Simulation summary

According to PBE, V2NaO4 in C2/c, monoclinic (remark: in its own antiferromagnetic order) has a net moment of 0.00 μB/atom.